compound & space group & system & functional & remark & result & lab value \\
\hline
K2NiF4-type O4SnSr2 & I4/mmm & under biaxial strain of +0.5% in the (001) plane & PBEsol+D3 & - & m_e* 0.35 mₑ & - \\
O4SiTi & F-43m & - & SCAN & doubtful & reciprocal of the direction-averaged inverse hole effective mass 1.628 mₑ & - \\
SnSi4C5 & P3m1 & +1.6% biaxial strain in the (0001) plane, other dimensions held & GFN1-xTB (tight binding) & - & strain energy E_s 9.440 meV per atom; ⟨σ_∥⟩ (tension positive) 7.809 GPa & - \\
K2MnNiF7 & Imma & - & PBE+U & - & highest spin moment of any atom 3.810 μ_B & - \\
TaW2Mo3 & Pm & +1.5% uniaxial strain along [100] & GGA-PBEsol & - & largest Mo–ligand distance in the first coordination shell 3.225 Å; mean transverse normal strain -0.469 % & - \\
MnS & Cmc2_1 & uniaxially strained by +0.5% along [001] & vdW-DF-cx & - & highest spin moment of any atom 4.080 μ_B & unstrained MnS (α, Fm-3m): ordered moment 5 μB (for Mn, 4.2 K) \\
AlAs2Ga2N & P3m1 & - & r2SCAN meta-GGA & - & softest optical mode frequency at q = 0 (negative if unstable) 58.96 cm-1 & - \\
O6Pb2TiZr & Amm2 & - & MACE-MPA-0 (machine-learned potential) & doubtful: it relaxed to a cell whose proportions differ from the given one's by over 8% & softest optical mode frequency at q = 0 (negative if unstable) 36.81 cm-1 & - \\
C4GeSi4Sn & Imm2 & - & MACE-MPA-0 (machine-learned potential) & - & softest optical mode frequency at q = 0 (negative if unstable) 93.90 cm-1 & - \\
AsFe2Ga & P2_1 & under biaxial strain of +2% in the (001) plane & GGA-PBE & - & mean density of states in a window of roughly ±0.2 eV centred on E_F 1.045 states/eV per atom & - \\
Ag2S6WZr & R3 & - & MACE-MPA-0 (machine-learned potential) & - & volume 21 A^3/atom & - \\
Sb2Se2Te & R-3m & - & DFT-LDA & - & softest optical mode frequency at q = 0 (negative if unstable) 63.56 cm-1 & - \\
CN3Nb2V2 & Cmmm & - & GGA-PBE & doubtful: it includes the strain energy of another functional's geometry & ΔE_f -0.8 eV per atom & - \\
C5Mo2TaW2 & P-6m2 & ordering with P-6m2 symmetry, 7% of pairs unlike & GGA-PBEsol & - & mass density 12.72 g/cm^3; ⟨d_NN⟩ 2.186 Å; cell length a 2.919 Å; cell length c 28.32 Å & - \\
Pt2Pd2GeSi3 & Pm & at 15 GPa & r2SCAN meta-GGA & - & largest Pt–ligand distance in the first coordination shell 2.907 Å; volume strain ε_V -7.162 % & - \\
AlCu2O4Sc & C2/m & uniaxially strained by +0.5% along [010] & PET-OMat-S+D3(BJ) (machine-learned potential) & - & volume 11 A^3/atom & - \\